DFT results

According to harmonic transition-state theory on r2SCAN+rVV10//rev-vdW-DF2, the reaction NH2NH* → NH2* + NH* on Cu(111) (remark: the same calculation in rev-vdW-DF2 missed its lab check on barriers) has a log₁₀ of the forward rate constant kf (s⁻¹) at 200 °C of 3.4, a log₁₀ of the forward rate constant kf (s⁻¹) at 300 °C of 5.2, a log₁₀ of the forward rate constant kf (s⁻¹) at 400 °C of 6.5 and a log₁₀(k_−1/s⁻¹), reverse step, per site with θ = 1 for each reacting adsorbate, T = 300 °C of -2.8. According to rev-vdW-DF2, Al(CH3CH(CH2)CH3)2(EtCp) adsorbed on Al/Ir-terminated IrAl(110) has a nearest surface Ir distance from adsorbate Al of 2.44 Å, a shortest adsorbate-surface Al-Al bond length of 2.60 Å, a nearest surface Ir distance from adsorbate C of 2.21 Å, a nearest surface Al distance from adsorbate C of 2.34 Å, a max. Al-C bond length (adsorbate) of 2.51 Å and a longest C-C bond length in the adsorbate of 1.56 Å. At the r2SCAN+rVV10 level, one CH4 molecule in Si44N62H26 supercell representing amorphous SiN:H with 20 at% H (transition state with closest guest–host pair H···N at 1.86 Å, in one cell's bottleneck, bounded by a ring of 6 Si plus 6 N and centred 0.89 Å from the nearest atom of the glass without the guest) (remark: the glass is a bond-switching model) shows an ω_harm of the guest (highest mode, fixed host) of 3410 cm-1, a 2nd highest harmonic vibrational wavenumber of the guest in the rigid glass of 3310 cm-1, a guest harm. vib. freq. (3rd highest, glass fixed) of 3090 cm-1, a harmonic vibrational frequency of the guest's 4th highest mode with the glass atoms frozen of 2920 cm-1, a harmonic vibrational frequency of the guest's 5th highest mode with the glass atoms frozen of 1490 cm-1 and a harmonic vibrational frequency of the guest's 6th highest mode with the glass atoms frozen of 1480 cm-1. At the DFT-HSE06 level, substitutional B on the Cu site in cuprite Cu2O (remark: spin-orbit coupling matters here, and is left out) shows a (+/0) thermodynamic transition level above the valence band edge of 0.49 eV and a donor ionization energy (+/0) of 1.54 eV. According to r2SCAN+rVV10, bis(ethylcyclopentadienyl)ruthenium adsorbed on a full inhibitor layer of (dimethylamino)trimethylsilane (bound by SiMe3(NMe2) + H* → SiC3H9* + C2H7N; 3.0 per nm²) on hydroxylated (-111) surface of monoclinic ZrO2, with 4.5 bridging OH groups per nm² (simulation cell cross-section 1.33 nm²) has a min. d(H···H) between adsorbate and inhibitor of 2.29 Å, a height of the precursor Ru atom above the topmost heavy atom of the undisturbed layer of 3.2 Å and a net Bader charge of the adsorbed molecule of 0.00 e. According to PBEsol ΔSCF on r2SCAN+rVV10 geometries, a Zr atom (in C9H17N2Zr; bonded to 2 N and 5 C, and to 2 O of the surface) of reacted ZrCp(NMe2)3 (split into C9H17N2Zr (on Mo and O) and C2H6N (on Mo)) on Mo(110) surface with a 1/2 ML (2×1) oxygen overlayer in threefold sites (θ = 0.89 nm⁻²) (remark: not checked against measurements; other products may be lower; less sure for a transition metal in a compound) has a core-level Zr 3d5/2 binding-energy shift (relative to Zr bonded to 3 N and 5 C in gaseous ZrCp(NMe2)3, after adding the adsorbate-free surface's work function) of 0.61 eV. According to B3LYP-D4/C-PCM with no outer waters, the water-solvated [WO2(H3SiO4)(OH)(H2O)2] complex (distorted octahedral, singlet, ligand bound by 1 O, protonated at O ×3; ligand, in any protonation state: silicate) has a highest harmonic vibrational frequency of 3818 cm-1. According to r2SCAN+rVV10, the coherent interface of W(001) with TiN(001) (matched at 1:1 surface cells, rotated by 0°, TiN strained by 5.9% and 5.9%) (remark: not checked against measurements; an idealized interface; the partner is strained, as a thick film wouldn't be; a lower structure may exist) has an energy per unit area to cleave the W just behind its interfacial layer of 9.09 J/m^2. According to rev-vdW-DF2//r2SCAN+rVV10, the reaction SiH3* → SiH2* + H* (decomposition of an adsorbed fragment; the group's H moves to a surface Si atom that is three or more bonds from its site, and its Si atom bonds to a surface Si atom that is bonded to its site) at the two atoms of one dimer (Si-SiH3 and Si-H) on otherwise clean Si(001)-2×1, with one Ge atom just under the site (2.36 nm² cell) (remark: r2SCAN+rVV10 missed its lab check on barriers; a bare dimer is flat rather than buckled in some state; a spin crossing wasn't calculated; a structure isn't fully relaxed; the product isn't quite the equation's) has a reverse activation barrier with an intermediate as starting state of 0.31 eV. At the DFT-r2SCAN level, H interstitial in amorphous In-Ga-Zn-O (In:Ga:Zn = 1:2:1) (defect charge -1, In–H bond of 1.75 Å, H to nearest O 2.51 Å) (remark: a learned potential made the glass; this method's wavenumbers just missed their lab check) shows a highest harmonic vibrational frequency of H of 1719 cm-1 and a net atomic charge of H from Bader analysis of -0.41 e. At the HSE06//r2SCAN+rVV10 level, the removal of one surface atom as H2O(g) on α-quartz SiO2(0001) with 9.7 geminal silanols per nm², after adsorbing 0.7 HF per nm² (1.44 nm² cell) (remark: not checked against measurements; an upper bound) shows a removal energy at the easiest site found, with any ligands taken from the surface of 0.54 eV. At the r2SCAN+rVV10 with HSE06 band edges level, substitutional F on the Se site in GeAsSe (#52) (remark: a charge may not be stable; this method missed its lab check) shows a (+/0) thermodynamic transition level above the valence band edge of 1.17 eV, a donor ionization energy (+/0) of 1.10 eV, an acceptor ionization energy (0/-) of 1.21 eV and a (0/-) thermodynamic transition level below the conduction band edge of 1.06 eV. According to HSE06 on r2SCAN geometries, an O atom (bonded to 1 In, 1 Ga and 2 Zn; 3.35 Å from the defect) at an O vacancy holding two H (charge +2; as one H on metal and a hydroxyl; the missing O was bonded to 1 In, 1 Ga and 1 Zn; nearest metals Ga at 1.8 Å, Zn at 2.1 Å, In at 2.1 Å, Ga at 3.0 Å and Zn at 3.6 Å) in In-Ga-Zn oxide (amorphous, 2:1:1 metal atomic ratio) (remark: such values missed their lab check; a learned potential made the glass; includes a lasting rearrangement of the glass) has a C_Q(¹⁷O) of 1.79 MHz. At the r2SCAN+rVV10//rev-vdW-DF2 level, solid Zr(C8H13O3)4 (C8H13O3 has SMILES CC([O-])=CC(=O)OC(C)(C)C) (molecular crystal, SG I41/a, 2 f.u./primitive cell) (remark: the same calculation in rev-vdW-DF2 missed its lab check on differences between like compounds; melting and decomposition are ignored; a very soft mode may overstate the entropy and pressure) shows a log10 of the vapor pressure in Pa at 25 °C of -13.6, a log10 of the vapor pressure in Pa at 200 °C of -0.5, a log10 of the vapor pressure in Pa at 250 °C of 1.6, a log10 of the vapor pressure in Pa at 300 °C of 3.4 and a T_sub at a vapor pressure of 1 Torr of 536 K. At the PBE0-D3(BJ)//ωB97X-D3(BJ) level, the gas-phase dissociative electron attachment e⁻ + GeH3(tBu) → GeH2(tBu)⁻ + H (remark: not checked against measurements) shows a thermochemical threshold at 0 K of 1.96 eV. At the r2SCAN ΔSCF on r2SCAN+rVV10 geometries level, an F atom (bonded to Ta, and to Si of the surface) of intact adsorbed TaF5 on pristine p(2×2)-reconstructed Si(100) with buckled dimers (θ = 0.85 nm⁻²) (remark: its lab check passed, but had no case like this; partly dissociated, with a bond stretched by over 18%) shows a binding energy Eb of the fluorine 1s level with respect to the vacuum level of the surface without adsorbates (calibrated to one measured line) of 691.29 eV. At the LAK on r2SCAN geometries level, an O atom (bonded to 2 In and 1 Zn; 2.83 Å from the defect) at interstitial H (charge -1; as H on metal; nearest metals In at 1.8 Å, Zn at 2.0 Å, Zn at 2.4 Å, Zn at 2.5 Å and In at 3.2 Å) in low-density a-InGaZnO4 (ρ = 5.24 g/cm³) (remark: such values missed their lab check; a learned potential made the glass; usually not the lowest form at this charge) shows a C_Q(¹⁷O) of 4.21 MHz. At the transition-state theory on r2SCAN+rVV10 level, the reaction HfCl4 → HfCl3* + Cl* at a full inhibitor layer of acetylacetone (enol) (bound by Hacac → C5H7O2* + ½ H2; 2.4 per nm²), less one molecule per cell, on bare (111) face of platinum (in-plane cell area 1.67 nm², pressure of the gas 10 Pa) (remark: not checked against measurements; from a constrained structure, not a true saddle; the product can fall back, so it assumes a further step that takes 1 s; with estimated vibrations) shows a log10(r_net / s⁻¹) per site at 150 °C, competing reactions neglected of -3.2, a log10(r_net / s⁻¹) per site at 250 °C, competing reactions neglected of -2.4 and a log10(r_net / s⁻¹) per site at 350 °C, competing reactions neglected of -1.8. At the optB88-vdW//r2SCAN+rVV10 level, the reaction Ru(tmm)(CO)3 → Ru(tmm)(CO)2* + CO* (Ru(tmm)(CO)3 = tricarbonyl(trimethylenemethane)ruthenium) at a full inhibitor layer of ethanol (bound by EtOH → C2H5O* + ½ H2; 5.7 per nm²) on bare Ru(0001) (1.57 nm² cell) (remark: not checked against measurements; the inhibitors move aside, over an unknown barrier; the top may be a constrained point on the way into the layer) shows a transition-state energy relative to the separated reactants of 1.60 eV and a shift of the transition-state energy by the inhibitor, inhibited less uninhibited surface, each at its best site of 4.75 eV. According to DFT-HSE06, S on N's site in GaAl7N8 (Cm) (an ordered alloy, on the 4b site with 4 Al neighbours at a mean 1.89 Å, with the pure elements as reservoirs) (remark: a lower state may be missing; not checked against measurements) has an E_form (EF at midgap) of 1.95 eV, a thermodynamically stable charge state at EF = E_VBM + Eg/2 of 1 e, a formation energy at the VBM for charge state +1 of -0.67 eV and a formation energy at the VBM for charge state 0 of 4.50 eV. According to DFT-r2SCAN, CoSi2 (Fm-3m) (fluorite-type structure, under a constant hydrostatic pressure of 8 GPa, in tension along [100], other stresses relaxed, stress and strain counted from the hydrostatic state) (remark: run without spin, though a magnetic state lies lower at the highest stress; past the first instability in r2SCAN) has a σ_true (tension, ε = 30%) of 34.8 GPa, a σ_true (tension, ε = 32.5%) of 37.6 GPa, a σ_true (tension, ε = 35%) of 40.1 GPa, a σ_true (tension, ε = 37.5%) of 42.3 GPa, a σ_true (tension, ε = 40%) of 44.2 GPa and a σ_true (tension, ε = 42.5%) of 45.9 GPa. According to ωB97M-V//ωB97X-D3(BJ), gaseous ZnMe(NCO) (name: (isocyanato)(methyl)zinc) has a N(2p) character of the hole left by vertical ionisation of 58 %, an O(2p) character of the hole left by vertical ionisation of 37 % and a r_rms (ionized orbital, vertical ionization) of 1.5 Å. According to ωB97X-D3(BJ), gaseous Mo(dmae)⁺ (quintet, cation of: (2-dimethylaminoethoxo)molybdenum) has a Mo–O interatomic distance of 1.892 Å, a Mo–N interatomic distance of 2.158 Å and a N–Mo–O angle of 83 deg. At the ωB97M-V//ωB97X-D3(BJ) level, the gas-phase dissociative ionization e⁻ + Al(nBu)Cl2 → Al(nBu)Cl + Cl⁺ + 2 e⁻ (remark: not checked against measurements) shows a thermochemical threshold at 0 K of 18.21 eV.